{"formula": "Al5CuTi4", "sg": "No. 123", "case": "+0.75% shear strain between [001] and [110]", "xc": "r2SCAN+D3(BJ)-ATM", "calculated band-gap energy [eV]": 0.00}
{"formula": "Hg3BeS2Se2", "sg": "Cmm2", "xc": "HSE06", "calculated band-gap energy [eV]": 0.99}
{"formula": "Cl3PbRb", "sg": "No. 148", "case": "+1.6% biaxial strain in the (11-20) plane, other dimensions held", "xc": "HSE06", "calculated band-gap energy [eV]": 4.70}
{"formula": "Sn3Ta2Te10", "sg": "No. 164", "xc": "HSE06", "calculated band-gap energy [eV]": 0.00}